Computed values

Cl6 Pb2 Rb1 Tl1 in R3, No. 146 / HSE06 hybrid DFT / volume: 35 Å³ per atom
Ba4 O10 Sn3 in I4/mmm, No. 139 / HSE06 hybrid DFT / calculated band gap: 3.1 eV
Al7As4Sb3 in R3m / HSE06 hybrid DFT / calculated smallest direct gap: 1.244 eV
O2 Te1 in Fdd2, No. 43, +3% biaxial strain in the (001) plane / r2SCAN meta-GGA / energy relative to the unstrained cell: 9.818 meV/atom / mean in-plane stress, positive in tension: 3.155 GPa